DFT results

compound, symmetry, method, result
Mg2PdO4, Imma, r²SCAN, "Wigner coherence term as a fraction of the total lattice thermal conductivity at room temperature (r2SCAN, Boltzmann transport) 1 %; lattice thermal conductivity anisotropy κ_max/κ_min at room temperature (r2SCAN) 1.7; smallest principal value of the lattice thermal conductivity tensor at room temperature calculated with the r²SCAN functional 31.13 W/(m·K); average frequency-normalised phonon broadening at room temperature at the r2SCAN level 0.6 %; largest eigenvalue of κ_lat (r2SCAN, phonon BTE, T = 300 K) 54.15 W/(m·K); r2SCAN BTE mean free path Λ50 at 50% thermal conductivity accumulation at room temperature 140.0 nm"
(1 1 0) Hg2Cd surface, I4/mmm, r²SCAN, surface energy 0.29 J/m2